First-principles data

| Formula | Space group | Case | Method | Result |
|---|---|---|---|---|
| orthorhombic Ti4NiPd intermetallic | Cmmm | on the lattice of Ti4PdAu | r²SCAN | mean nearest-neighbour (NN) spacing 2.776 Å; mean bond length between the Ni site and its 12 nearest neighbours 2.835 Å |
| trigonal hafnium mercury selenide HfHgSe2 | P3m1 | on the lattice of HfHgS2 | r²SCAN | mean nearest-neighbour (NN) spacing 2.813 Å; mean bond length between the Se site and its 3 nearest neighbours 2.636 Å |